Simulation summary

1. In4Al2As3Sb3 (space group P3m1): PET-MAD-S 1.6 (machine-learned potential) lowest ω_opt(Γ) (< 0 if imaginary) 26.10 1/cm
2. GaAlBSb3 (space group Cm): HSE06 cell volume per atom 25.3 Å³/atom
3. Hf2CuH2 (space group I4/mmm): r²SCAN average DOS within approximately ±0.2 eV of the Fermi level 0.608 states/eV per atom, orientationally averaged unscreened plasma frequency 4.198 eV, intraband plasma energy for polarisation parallel to the basal plane 4.221 eV, c-axis Drude plasma frequency 4.152 eV, product of resistivity and electron mean free path, averaged over directions 10.54 10⁻¹⁶ Ω m², (ρλ)_ab 10.13 10⁻¹⁶ Ω m²
4. LuSeF (space group P4/nmm): r²SCAN cell length a 3.785 Å, length of lattice vector c 7.036 Å, crystal density 8.991 g/cm^3, average distance from each atom to its closest neighbor 2.567 Å, min. NN distance for Lu 2.425 Å
5. SnSe2 (space group R-3m): rVV10 (remark: without LO-TO splitting) highest Γ-point phonon frequency 224 1/cm
6. Sn4CdSe5 (space group I4/m): GGA-PBEsol crystal density 6.354 g/cm^3, average distance from each atom to its closest neighbor 2.878 Å, cell length a 9.304 Å, length of lattice vector c 5.930 Å, ⟨dNN⟩ (Cd site, 5-fold coordination) 2.865 Å
7. CuC2NH2Br (space group P-1): HSE06+D3 computed band gap 2.21 eV
8. BaSrAsI (space group R3m), +1.6% isotropic strain within the (11-20) plane: HSE06 cell volume per atom 40.1 Å³/atom
9. Be4TeO3 (space group Amm2): TM reflectance at 589 nm 17.39 %, index of refraction at 589 nm 2.412, imaginary part of the refractive index at 589 nm 0.191, index of refraction at 193 nm 2.033, imaginary part of the refractive index at 193 nm 1.519
10. NbPt4 (space group I4/m): LDA (remark: without LO-TO splitting) highest Γ-point phonon frequency 187 1/cm
11. Mg2AuN (space group R-3m): GGA-PBEsol cell volume per atom 14.3 Å³/atom
12. Pt2CuSi (space group P4/mmm): vdW-DF3-opt1 average DOS within approximately ±0.2 eV of the Fermi level 0.369 states/eV per atom, average electron speed at the Fermi level 6.352 10⁵ m/s
13. IrRhPt4Al6 (space group I4/mmm): PET-OMat-S (machine-learned potential) enthalpy of formation -0.97 eV atom⁻¹
14. CsZnSb (space group P63/mmc): SevenNet-0+D3(BJ) (machine-learned potential) lowest ω_opt(Γ) (< 0 if imaginary) 21.21 1/cm
15. Co3PtN (space group Pm-3m), -2% isotropic strain within the (001) plane: HSE06 cell volume per atom 11.2 Å³/atom
16. Lu6As2PSb3 (space group C2/m): LDA average DOS within approximately ±0.4 eV of the Fermi level 0.192 states/eV per atom